HSE06 predicts that polar orthorhombic (Pca21) ZrO2 with Sb on 6.25% of the cation sites and compensating vacancies on 1.56% of the O sites (stress-free, one quasi-random Zr30Sb2O63 cell) (remark: not checked against measurements) has an orientationally averaged ε∞ of 4.78.
r2SCAN on HSE06 geometries gives the vacancy–hydrogen complex (Vac_Si–H_i) in sinoite (disilicon dinitride oxide) (charge -2, spin 1/2, about C1 symmetry, nucleus: Si with 3 N at 1.63 to 1.77 Å and 1 O at 1.67 Å, 4.58 Å from the atom with the most spin) (remark: the isotropic part lacks core polarization) a ²⁹Si isotropic hyperfine coupling constant of -8.63 MHz and an anisotropic ²⁹Si hyperfine constant b (A∥ = a + 2b) of -1.10 MHz.
rev-vdW-DF2 gives GaMe3 adsorbed on bare cubic TaN(100), distorted (coverage 0.65 per nm², intact) (remark: the thin slab distorts; the surface is metastable, as it has a lower form) a shortest interfacial Ga-N bond, adsorbate Ga to substrate N of 2.06 Å.
transition-state theory on rev-vdW-DF2//r2SCAN+rVV10 (no better than guessing on published processes) gives the initial uptake of tricarbonyl(trimethylenemethane)ruthenium after the inhibitor (dimethylamino)trimethylsilane (100 Pa; a full layer wherever it stays) on clean W(110) vs. amorphous SiO2 with 4.1 OH/nm² (p_precursor = 10 Pa) (remark: this method missed its lab check on sticking probabilities; first steps on ideal surfaces, not a film's selectivity; one patch of a glass that a learned potential made; the limits are for a further step that takes 1 s or no time; the reference surface relaxed to a lower form; the slab has a lower form; this approach missed its lab check on selectivity; uptake on SiO2 is rough; uptake on W(110) is rough) a lower limit of log10 r_uptake(W(110)) − log10 r_uptake(SiO2) at 150 °C of 22.9, a lower limit of log10 r_uptake(W(110)) − log10 r_uptake(SiO2) at 250 °C of 18.2, an upper limit of the log10 uptake-rate ratio W(110)/SiO2 at 150 °C of 28.1 and an upper limit of the log10 uptake-rate ratio W(110)/SiO2 at 250 °C of 23.7.